crystal & system & functional & remark & result \\
\hline
IrCp(CO)2 adsorbed on Ir(111) precovered with 1.2 (Cp) per nm² & slab cell with a surface area of 1.61 nm² & rev-vdW-DF2 & an adsorbate's ring lies on the surface, and has nearly left its metal & Bader net charge Q$_{ads}$ -0.42 e; ΔWF on adsorption 0.01 eV; highest-frequency harmonic mode of the adsorbate 3076 1/cm \\
Mo(C$_6$H$_6$)$_2$ on clean Mo(110) & associative (non-dissociative) adsorption at 0.89 nm⁻² & r2SCAN+rVV10 & partly dissociated, with a bond stretched by over 18% & sum of the net atomic Bader charges over the adsorbate -2.08 e; adsorbate-induced work-function shift, Δφ -1.24 eV \\
Zr(MeCp)(CH3) adsorbed on Al-terminated D023-ZrAl3(110) & - & rev-vdW-DF2 & - & Bader net charge Q$_{ads}$ 0.02 e; ΔΦ$_{ads}$ at an area of 1.47 nm² per adsorbate -0.48 eV; highest-frequency harmonic mode of the adsorbate 3144 1/cm \\
Al(CH3)2Cl adsorbed on Al-terminated θ-CuAl2(001) precovered with 2.2 Me-amd per nm² & 1.83 nm² cell, Me-amd: N,N'-dimethylacetamidinate & rev-vdW-DF2 & the layer rearranges into a lower form than its reference & Bader net charge Q$_{ads}$ -0.54 e; ΔWF on adsorption 0.31 eV; highest-frequency harmonic mode of the adsorbate 3021 1/cm \\
RhF$_6$ adsorbed on Si-terminated MnP-type RhSi(011) (axes b < a < c) precovered with 12.6 H per nm² & slab cell with a surface area of 1.58 nm² & rev-vdW-DF2 & it may split as it lands & Bader net charge Q$_{ads}$ -2.06 e; ΔWF on adsorption 1.51 eV; highest-frequency harmonic mode of the adsorbate 624 1/cm \\
N(CH$_3$)$_2$ on Si-terminated TaSi$_2$(10$\bar{1}$2) with 11.8 preadsorbed Si atoms per nm² & slab cell with a surface area of 1.53 nm² & rev-vdW-DF2 & - & Bader net charge Q$_{ads}$ -0.71 e; ΔWF on adsorption -0.45 eV; highest-frequency harmonic mode of the adsorbate 3003 1/cm \\
Rh(MeCp) adsorbed on Rh(211) precovered with 5.6 O per nm² & slab cell with a surface area of 1.07 nm² & rev-vdW-DF2 & the search may have missed a lower arrangement of the layer & Bader net charge Q$_{ads}$ 0.44 e; ΔWF on adsorption -1.17 eV; highest-frequency harmonic mode of the adsorbate 3159 1/cm \\
atomic Pt adsorbed on Si-terminated PtSi(011) (axes b < a < c) precovered with 12.7 Pt per nm² & slab cell with a surface area of 1.58 nm² & rev-vdW-DF2 & the surface itself rearranges; the layer rearranges into a lower form than its reference; the layer has a lower arrangement that the search missed; the layer is metastable & Bader net charge Q$_{ads}$ -0.39 e; ΔWF on adsorption 0.00 eV; highest-frequency harmonic mode of the adsorbate 127 1/cm \\
SiH$_4$ adsorbate on Ni/Si-terminated NiSi(111) with a preadsorbed Me-amd density of 1.9 nm⁻² & 1.54 nm² cell, Me-amd: N,N'-dimethylacetamidinate & rev-vdW-DF2 & an adsorbed state may be short-lived; the search may have missed a lower arrangement of the layer & Bader net charge Q$_{ads}$ -0.03 e; ΔWF on adsorption -0.20 eV; highest-frequency harmonic mode of the adsorbate 2172 1/cm \\
SiH3SiHSiH3 adsorbed on Si-terminated Mo3Si(110) precovered with 8.9 Cl per nm² & 1.35 nm² cell & rev-vdW-DF2 & the layer rearranges into a higher form than its reference, and a lower one may exist & Bader net charge Q$_{ads}$ 0.12 e; ΔWF on adsorption -0.52 eV; highest-frequency harmonic mode of the adsorbate 2212 1/cm \\
cyclo-CH$_2$CH$_2$CH$_2$CHCHCH adsorbed on the Al/Ru-terminated RuAl(110) surface & - & rev-vdW-DF2 & - & Bader net charge Q$_{ads}$ -0.41 e; ΔΦ$_{ads}$ at an area of 1.01 nm² per adsorbate -0.79 eV; highest-frequency harmonic mode of the adsorbate 3014 1/cm \\
CH$_3$C(CH)NCCHN adsorbed on CoSi$_2$(110) exposing both Co and Si atoms & - & rev-vdW-DF2 & - & Bader net charge Q$_{ads}$ -2.57 e; ΔΦ$_{ads}$ at an area of 1.21 nm² per adsorbate -0.28 eV; highest-frequency harmonic mode of the adsorbate 3048 1/cm \\